Simulation summary

formula & space group & method & result & lab value \\
\hline
Li2GaNb3O10 & I-4m2 & GGA-PBEsol & density 4.42 g/cc; energy above the convex hull of competing phases 162 meV per atom; electronic DOS g(E$_F$) 0.07 per eV per atom & - \\
AlO$_4$Sb & I4$_1$md, #109 & r²SCAN & density 5.76 g/cc; crystal binding energy relative to isolated atoms 5.23 eV per atom & - \\
MgH2 & P-3m1 & r2SCAN+rVV10 & density 1.31 g/cc; energy above the convex hull of competing phases 74 meV per atom; crystal binding energy relative to isolated atoms 2.37 eV per atom & MgH2 (P42/mnm): density = 1.45 g/cm³, cohesive energy = 658.3 kJ/mol (enthalpy of atomisation at 298 K) \\
KS$_3$U & Pnma, #62 & r²SCAN & density 4.57 g/cc; energy above the convex hull of competing phases -8 meV per atom; crystal binding energy relative to isolated atoms 4.67 eV per atom & - \\